DFT results

crystal & space group & case & functional & remark & formation energy [eV] \\
\hline
Ge4NbTi & F222, No. 22 & neutral O in an interstitial position (O_i), 36-atom simulation cell, with respect to the elemental phases & PBEsol & - & -0.2 \\
Mg4GeSiO8 & P3m1 & neutral Si interstitial, 28-atom cell, from the pure elements & SCAN & doubtful: it includes the strain energy of another functional's geometry & 3.7 \\
delta3-molybdenum mononitride & - & neutral O in an interstitial position (O_i), 32-atom simulation cell, N-rich chemical potentials & vdW-DF-C09 & doubtful: it includes the strain energy of another functional's geometry & 3.6 \\
Hf2GeSiTe2 & P-4m2 & neutral O interstitial, 24-atom cell, from the pure elements & r2SCAN & doubtful: it relaxed to a cell whose proportions differ from the given one's by over 8% & -2.5 \\
Be2CoMn & Fm-3m, No. 225 & neutral antisite Mn on the Be sublattice (Mn_Be), 32-atom simulation cell, with respect to the elemental phases & PBEsol & doubtful & 0.7 \\
ordered Hf0.25Zr0.25Ti0.5N & I-4m2, No. 119 & neutral N vacancy (V_N) (next to 1 Hf, 3 Ti and 2 Zr), 32-atom simulation cell, with respect to the elemental phases & r2SCAN & doubtful: it includes the strain energy of another functional's geometry & 3.4 \\
nickeline (NiAs) & P63/mmc & neutral Ni vacancy, 32-atom cell, Ni-rich & MACE-MPA-0 (machine-learned potential) & - & 0.8 \\
ordered Sn0.375Si0.125Ge0.5 & Cm, No. 8 & neutral antisite Sn on the Si sublattice (Sn_Si), 32-atom simulation cell, with respect to the elemental phases & PET-OMat-S (machine-learned potential) & - & 0.0 \\
ordered GaAs0.6Sb0.4 & Cm, No. 8 & neutral As vacancy (V_As) (site 3 of 3), 30-atom simulation cell, with respect to the elemental phases & SevenNet-0+D3(BJ) (machine-learned potential) & - & 1.6 \\
BiSb7 & R3m, No. 160 & neutral Sb vacancy (V_Sb) (site 1 of 3), 32-atom simulation cell, Sb-rich chemical potentials & PBE & doubtful & 1.6 \\
Pu2C3-type lanthanum sesquicarbide & - & neutral La vacancy (V_La), 40-atom simulation cell, La-rich chemical potentials & r2SCAN & - & 2.0 \\
Hf2Se6Ti & C2/m, No. 12 & neutral antisite Ti on the Hf sublattice (Ti_Hf), 27-atom simulation cell, with respect to the elemental phases & rev-vdW-DF2 & - & 0.6 \\
AlMg2NbO6 & R3, No. 146 & neutral O vacancy (V_O) (site 2 of 2), 40-atom simulation cell, with respect to the elemental phases & MACE-MPA-0+D3(BJ) (machine-learned potential) & - & 5.6 \\
ordered Ge1.5Si1.5N4 & C2, No. 5 & neutral Ge vacancy (V_Ge) (site 2 of 2), 28-atom simulation cell, with respect to the elemental phases & PET-OMat-S (machine-learned potential) & - & 7.8 \\
Si6CGe5 & P3m1 & neutral Si vacancy (site 3 of 6), 36-atom cell, from the pure elements & LDA & doubtful: it includes the strain energy of another functional's geometry & 2.6 \\
SnGeO4 & Cmmm & neutral Sn-on-Ge antisite, 24-atom cell, from the pure elements & LDA & doubtful: it includes the strain energy of another functional's geometry & 0.2 \\
C5NbTa2Ti2 & Cm, No. 8 & neutral Ti vacancy (V_Ti) (site 2 of 2), 30-atom simulation cell, with respect to the elemental phases & PBEsol & doubtful: it includes the strain energy of another functional's geometry & 6.6 \\
SiGe & R-3m & neutral Si-on-Ge antisite, 64-atom cell, Si-rich & PBEsol & - & 0.0 \\
PdPtTe2 & R3m & neutral Pt-on-Te antisite (next to 3 Pd), 28-atom cell, from the pure elements & MACE-MPA-0 (machine-learned potential) & doubtful: it includes the strain energy of another functional's geometry & 1.4 \\
NbTe4W & P-6m2, No. 187 & neutral antisite Nb on the W sublattice (Nb_W), 24-atom simulation cell, with respect to the elemental phases & rev-vdW-DF2 & - & -1.2 \\
CdNiTi & P-62m, No. 189 & neutral Ti vacancy (V_Ti), 27-atom simulation cell, with respect to the elemental phases & SevenNet-0 (machine-learned potential) & doubtful: it relaxed to a cell whose proportions differ from the given one's by over 8% & 0.5 \\
Pt5Ga3 & Cmmm & neutral Pt vacancy (next to 6 Ga and 7 Pt), 32-atom cell, Ga-rich & PBEsol & - & 0.1 \\
Ir2MgSi & Fm-3m, No. 225 & neutral antisite Si on the Ir sublattice (Si_Ir), 32-atom simulation cell, with respect to the elemental phases & r2SCAN & - & 3.0 \\
ordered Ta0.5Nb0.5STe & P-6m2, No. 187 & neutral Nb self-interstitial (Nb_i), 24-atom simulation cell, with respect to the elemental phases & PET-MAD-S 1.6 (machine-learned potential) & doubtful: it includes the strain energy of another functional's geometry & -0.3 \\